Q: What does DD-r²SCANH with spin-orbit coupling give for SrB4O7 [Pmn21]?
A: The offset of the lowest direct gap above the band gap computed with DD-r²SCANH is 0.36 eV.

Q: What does DD-r²SCANH with spin-orbit coupling give for ZnMoO4·H2O [Fddd]?
A: The offset of the lowest direct gap above the band gap computed with DD-r²SCANH is 0.05 eV.

Q: What does DD-r²SCANH with spin-orbit coupling give for Ta2NbCl7 [I4/mmm, no. 139]?
A: The offset of the lowest direct gap above the band gap computed with DD-r²SCANH is 0.00 eV.

Task: estimate the DD-r²SCANH with spin-orbit coupling result for BaBr2·2H2O [I4mm, no. 107].
Answer: offset of the lowest direct gap above the band gap computed with DD-r²SCANH 0.00 eV